| Crystal | Space group | Method | Result |
|---|---|---|---|
| Ba2LaZn2TaO8 | P4/mmm | r2SCAN | Ta–O nearest-neighbor distance 1.95 Å; Zn–O nearest-neighbor distance 2.04 Å; La–O nearest-neighbor distance 2.55 Å; Ba–O nearest-neighbor distance 2.86 Å |
| Ni$_3$Pt$_{13}$ | Amm2 | r2SCAN | occupation n_3d per Ni atom 8.6; centre of gravity of the occupied Ni 3d states with respect to the Fermi energy -2.28 eV; occupation n_5d per Pt atom 9.0; centre of gravity of the occupied Pt 5d states with respect to the Fermi energy -3.50 eV |